monoclinic BiGa$_{2}$AlB$_{4}$O$_{12}$ in C2 (calculated at 600 K) was studied in r2SCAN meta-GGA, where its intragrain lattice thermal conductivity along a for a grain size of 100 nm equals 3.0 W/m-K, its κ$_{L}$ ∥ b (within one 100 nm grain) equals 3.1 W/m-K and its κ$_{L}$ along c in a single 100 nm grain equals 3.0 W/m-K. orthorhombic Ga$_{3}$In$_{2}$As$_{3}$S$_{3}$ in Pmm2 (calculated at 600 K) was studied in r²SCAN+rVV10, where its intragrain lattice thermal conductivity along a for a grain size of 100 nm equals 2.6 W/m-K, its κ$_{L}$ ∥ b (within one 100 nm grain) equals 0.85 W/m-K and its κ$_{L}$ along c in a single 100 nm grain equals 1.2 W/m-K. Within r2SCAN meta-GGA, monoclinic Ba$_{5}$Zn$_{2}$B$_{4}$O$_{12}$F$_{2}$ in C2/c (calculated at 300 K) is found to have an intragrain lattice thermal conductivity along a for a grain size of 100 nm of 1.1 W/m-K, a κ$_{L}$ ∥ b (within one 100 nm grain) of 0.86 W/m-K and a κ$_{L}$ along c in a single 100 nm grain of 0.90 W/m-K. monoclinic Sn$_{2}$InBi$_{3}$Se$_{8}$ in C2/m (calculated at 300 K) was studied in r²SCAN+rVV10, where its intragrain lattice thermal conductivity along a for a grain size of 100 nm equals 0.69 W/m-K, its κ$_{L}$ ∥ b (within one 100 nm grain) equals 1.3 W/m-K and its κ$_{L}$ along c in a single 100 nm grain equals 0.53 W/m-K. Within r2SCAN meta-GGA, columbite-type magnesium metavanadate (calculated at 300 K) is found to have an intragrain lattice thermal conductivity along a for a grain size of 100 nm of 3.2 W/m-K, a κ$_{L}$ ∥ b (within one 100 nm grain) of 3.0 W/m-K and a κ$_{L}$ along c in a single 100 nm grain of 5.9 W/m-K. Within r2SCAN meta-GGA, triclinic CuGeF$_{6}$ in P$\bar{1}$ (calculated at 600 K) is found to have an intragrain lattice thermal conductivity along a for a grain size of 100 nm of 2.6 W/m-K, a κ$_{L}$ ∥ b (within one 100 nm grain) of 2.0 W/m-K and a κ$_{L}$ along c in a single 100 nm grain of 3.2 W/m-K. monoclinic HgNd$_{2}$O$_{4}$ in C2/m (calculated at 300 K) was studied in r2SCAN meta-GGA, where its intragrain lattice thermal conductivity along a for a grain size of 100 nm equals 3.6 W/m-K, its κ$_{L}$ ∥ b (within one 100 nm grain) equals 3.5 W/m-K and its κ$_{L}$ along c in a single 100 nm grain equals 3.4 W/m-K. tetragonal VMnMgF$_{6}$ in P4$_{2}$nm (calculated at 300 K) was studied in r²SCAN+U, where its intragrain lattice thermal conductivity along a for a grain size of 100 nm equals 5.7 W/m-K, its κ$_{L}$ ∥ b (within one 100 nm grain) equals 5.7 W/m-K and its κ$_{L}$ along c in a single 100 nm grain equals 6.5 W/m-K. orthorhombic GaScMnS$_{4}$ in Pnma (calculated at 300 K) was studied in r2SCAN meta-GGA, where its intragrain lattice thermal conductivity along a for a grain size of 100 nm equals 1.6 W/m-K, its κ$_{L}$ ∥ b (within one 100 nm grain) equals 2.1 W/m-K and its κ$_{L}$ along c in a single 100 nm grain equals 2.3 W/m-K. trigonal FeLaN$_{2}$ in P3$_{1}$21 (calculated at 600 K) was studied in r2SCAN meta-GGA, where its intragrain lattice thermal conductivity along a for a grain size of 100 nm equals 2.3 W/m-K, its κ$_{L}$ ∥ b (within one 100 nm grain) equals 2.3 W/m-K and its κ$_{L}$ along c in a single 100 nm grain equals 2.9 W/m-K. monoclinic stannous tungstate in P2$_{1}$/c (calculated at 300 K) was studied in r2SCAN meta-GGA, where its intragrain lattice thermal conductivity along a for a grain size of 100 nm equals 1.1 W/m-K, its κ$_{L}$ ∥ b (within one 100 nm grain) equals 1.6 W/m-K and its κ$_{L}$ along c in a single 100 nm grain equals 1.1 W/m-K. trigonal selenium (calculated at 300 K) was studied in r²SCAN+rVV10, where its intragrain lattice thermal conductivity along a for a grain size of 100 nm equals 0.85 W/m-K, its κ$_{L}$ ∥ b (within one 100 nm grain) equals 0.85 W/m-K and its κ$_{L}$ along c in a single 100 nm grain equals 4.0 W/m-K. Within r2SCAN meta-GGA, rhombohedral PdGeF$_{6}$ in R$\bar{3}$ (calculated at 600 K) is found to have an intragrain lattice thermal conductivity along a for a grain size of 100 nm of 2.5 W/m-K, a κ$_{L}$ ∥ b (within one 100 nm grain) of 2.5 W/m-K and a κ$_{L}$ along c in a single 100 nm grain of 3.2 W/m-K. Within r2SCAN meta-GGA, orthorhombic ZrEuS$_{3}$ in Pnma (calculated at 300 K) is found to have an intragrain lattice thermal conductivity along a for a grain size of 100 nm of 1.8 W/m-K, a κ$_{L}$ ∥ b (within one 100 nm grain) of 1.6 W/m-K and a κ$_{L}$ along c in a single 100 nm grain of 1.5 W/m-K. monoclinic B$_{8}$O in Cm (calculated at 600 K) was studied in r2SCAN meta-GGA, where its intragrain lattice thermal conductivity along a for a grain size of 100 nm equals 22 W/m-K, its κ$_{L}$ ∥ b (within one 100 nm grain) equals 20 W/m-K and its κ$_{L}$ along c in a single 100 nm grain equals 16 W/m-K. Within r2SCAN meta-GGA, tetragonal ZrMgN$_{2}$ in I4$_{1}$/amd (calculated at 300 K) is found to have an intragrain lattice thermal conductivity along a for a grain size of 100 nm of 6.6 W/m-K, a κ$_{L}$ ∥ b (within one 100 nm grain) of 6.6 W/m-K and a κ$_{L}$ along c in a single 100 nm grain of 5.7 W/m-K.